DFT results

1. monoclinic HfO₂, Si_Hf–N_O pair, charge +2, spin 1/2, on the O site with 3 Hf at a mean 2.08 Å, about C1 symmetry, nucleus: O with 1 Si at 1.71 Å and 2 Hf at 2.15 to 2.19 Å, 2.38 Å from the atom with the most spin: PBEsol on HSE06 geometries isotropic part of the ¹⁷O hyperfine tensor -22.6 MHz, electron–nuclear dipolar coupling constant T for ¹⁷O (A∥ = A_iso + 2T) -7.77 MHz, ¹⁷O nuclear quadrupole coupling e²Qq/h -3.49 MHz, spin-up minus spin-down electron count in the atom's Voronoi cell 0.049 electrons
2. α-quartz SiO₂, C_O–B_Si pair, charge 0, spin 1/2, about C1 symmetry, nucleus: O with 1 B at 1.36 Å and 1 Si at 1.62 Å, 2.55 Å from the atom with the most spin: r²SCAN on HSE06 geometries (remark: in a test radical the isotropic part was over 25% off the all-electron value) isotropic part of the ¹⁷O hyperfine tensor -8.79 MHz, electron–nuclear dipolar coupling constant T for ¹⁷O (A∥ = A_iso + 2T) -3.79 MHz
3. Ga1 In1 O4 Zn1 [P2/m, no. 10], Oᵢ–Hᵢ pair, Ga and Zn ordered in rows, charge 0, spin 1/2, about C1 symmetry, nucleus: O with 1 Ga at 1.82 Å and 2 Zn at 2.05 to 2.20 Å, with the most spin: r²SCAN on HSE06 geometries (remark: this charge is never the stable one; in a test radical the isotropic part was over 25% off the all-electron value) isotropic part of the ¹⁷O hyperfine tensor -76.9 MHz, electron–nuclear dipolar coupling constant T for ¹⁷O (A∥ = A_iso + 2T) -96.9 MHz
4. sapphire (Al₂O₃), V_Al–C_Al pair, charge +3, spin 5/2, about C1 symmetry, nucleus: O with 3 Al at 1.86 to 1.94 Å, 4.12 Å from the atom with the most spin, mean of 2 alike: hybrid DFT (HSE06) isotropic part of the ¹⁷O hyperfine tensor -9.53 MHz, electron–nuclear dipolar coupling constant T for ¹⁷O (A∥ = A_iso + 2T) -24.1 MHz, ¹⁷O nuclear quadrupole coupling e²Qq/h -13.0 MHz, quadrupole asymmetry parameter 0.21, spin-up minus spin-down electron count in the atom's Voronoi cell 0.774 electrons, site-projected net spin of s character (PAW sphere) 0.012 electrons